DFT results

We ran r2SCAN on hexagonal PrRhIn (space group P-62m, No. 189) and found that its wavelength of the dip in R(λ) is 690 nm and its reflectance at the dip is 47 %.
We ran r2SCAN on tetragonal CaCuAuGe2 (space group I-4m2, No. 119) and found that its modulus of elasticity in shear is 30.1 GPa, its Young modulus is 81.0 GPa, its Poisson's ratio ν is 0.34, its theoretical density is 7.85 g/cm^3, its modulus of hydrostatic compression is 85.1 GPa and its universal anisotropy is 0.74.
When LaAu2Al4Si (space group P4/nmm) is calculated with r2SCAN, the CIE 1976 lightness is 76, the CIELAB a* (+ red, − green) is 0.00, the b* (CIELAB color) is 0.00 and the chroma (C*ab) is 1.
We ran r2SCAN on tetragonal RbK2TcO4 (space group I-42m, No. 121) and found that its density-of-states mass of conduction electrons is 2.0 m_0, its CB effective density of states at room temperature is 7.4e+19 cm^-3, its splitting between the lowest and second-lowest conduction bands is 0.77 eV, its mh* is 9.8 m_0, its mdh* is 14 m_0 and its effective density of states in the valence band at room temperature is 1.3e+21 cm^-3.
We ran r2SCAN on tetragonal Sr2Pd4PtGe3 (space group P-4m2, No. 115) and found that its occupation n_4d per Pd atom is 9.3, its EF-referenced center of mass of the occupied Pd 4d partial DOS is -3.44 eV, its occupation n_5d per Pt atom is 9.2, its EF-referenced center of mass of the occupied Pt 5d partial DOS is -2.63 eV, its occupation n_4s per Ge atom is 1.6 and its EF-referenced center of mass of the occupied Ge 4s partial DOS is -8.81 eV.
When orthorhombic BaCaMnTe3 (space group Cmcm, No. 63) is calculated with r2SCAN+rVV10, the occupation n_5p per Ba atom is 6.0, the band center ε_5p − E_VBM of occupied Ba states is -13.05 eV, the occupation n_3d per Mn atom is 5.4, the band center ε_3d − E_VBM of occupied Mn states is -2.84 eV, the occupation n_5s per Te atom is 1.9 and the band center ε_5s − E_VBM of occupied Te states is -10.11 eV.
We ran r2SCAN+rVV10 on monoclinic Hg4SiSe6 (space group Cc, No. 9) and found that its occupation n_5d per Hg atom is 10, its band center ε_5d − E_VBM of occupied Hg states is -6.38 eV, its occupation n_3p per Si atom is 2.3, its occupation n_4p per Se atom is 4.8 and its band center ε_4p − E_VBM of occupied Se states is -2.34 eV.
When tetragonal Rb5Te3 (space group I4/m, No. 87) is calculated with r2SCAN+rVV10, the electron effective mass me* along the c direction is 0.11 m_0.
When monoclinic Na3DyTm2S6 (space group C2/m, No. 12) is calculated with r2SCAN shifted to the HSE06 gap, the long-wavelength limit of the optical refractive index n∞ is 2.21, the clamped-ion dielectric permittivity ε(∞) is 4.87, the index of refraction at 589 nm is 2.31, the static electronic birefringence is 0.111, the 589 nm birefringence is 0.137 and the Abbe number (νd) is 16.
When orthorhombic Er2Ni2Ga (space group Immm, No. 71) is calculated with r2SCAN, the modulus of elasticity in shear is 40.7 GPa, the Young modulus is 108 GPa, the Poisson's ratio ν is 0.33, the theoretical density is 9.81 g/cm^3, the modulus of hydrostatic compression is 104 GPa and the universal anisotropy is 0.68.
We ran r2SCAN on hexagonal LiRh (space group P-6m2, No. 187) and found that its 450 nm reflectance is 68 %, its 550 nm reflectance is 64 %, its 633 nm reflectance is 65 % and its 650 nm reflectance is 65 %.
When hexagonal Ba5In2Al3Sn (space group P-6m2, No. 187) is calculated with r2SCAN, the magnitude of e²qQ/h at the Al site is 2.54 MHz, the highest zero-field quadrupole resonance frequency of the Al nuclei is 0.672 MHz, the electric field gradient (EFG) Vzz at tin nuclei is 2.48 ×10²¹ V/m² and the EFG asymmetry (Sn) is 0.00.